Computed values

Compound & Symmetry & System & Method & Remark & Calculated band gap [eV] & experimental value \\
\hline
Ta₂WAl & P4/mmm, no. 123 & - & DFT-HSE06 & - & 0.00 & - \\
Sb8Te11S & Pm & - & HSE06+D3(BJ) & - & 0.72 & - \\
HfTiO₄ & P2/c, no. 13 & with the lattice vectors of HfZrO₄ & HSEsol & - & 4.07 & HfTiO4 (orthorhombic, Pbcn): optical gap 3.42 eV (nanostructure, nanocrystalline sputtered film, allowed indirect transition, optical transmission) \\
NaGaSi & P6₃/mmc, no. 194 & - & GW (G0W0@HSE06) & - & 0.77 & - \\
Ba₂MgWO₆ & Fm-3m, no. 225 & with the lattice vectors of Ba₂CdWO₆ & DFT (LDA) & - & 2.71 & - \\
GaAlBP₃ & P3m1, no. 156 & P = 16 GPa & B1WC & - & 1.24 & - \\
MnPdPt₂O₆ & Cmmm, no. 65 & - & DFT-r2SCAN & not the ground state & 0.00 & - \\
CaLi₂InS₄ & I-42m, no. 121 & - & HSEsol & - & 0.00 & - \\
YSAt & P2₁/m, no. 11 & with the lattice vectors of BiSAt & DFT-PBEsol & - & 2.29 & - \\
Cu₂CrScO₄ & C2/m, no. 12 & - & mBEEF & - & 2.11 & - \\
zinc-blende MgS & - & - & WC & - & 3.22 & - \\
NbPt & Amm2, no. 38 & - & r2SCAN+SOC & - & 0.00 & NbPt (phase not stated): band gap 0 eV (a metal, no gap) \\
RbRuF6 & R-3m & - & MGGAC & doubtful: the run may have ended in a false, metastable or unconverged electronic or spin state & 1.84 & - \\
Pd2Si3 & P63/mmc & +1.2% uniaxial strain along [0001] & DFT-HSE06 & - & 0.00 & - \\
GaTeS & Cmcm, no. 63 & P = 4.5 GPa & DFT-HSE06 & - & 0.00 & - \\
Na₆OSI₂ & Fm-3m, no. 225 & - & DFT-HSE06 & - & 3.42 & - \\